When K3Sm3HfS8 (R-3m, rhombohedral) is calculated with r2SCAN+rVV10, the enthalpy of formation is -2.09 eV per atom.
We ran r2SCAN on CoPd2Pt8 (C2/m, monoclinic) and found that its enthalpy of formation is -0.07 eV per atom.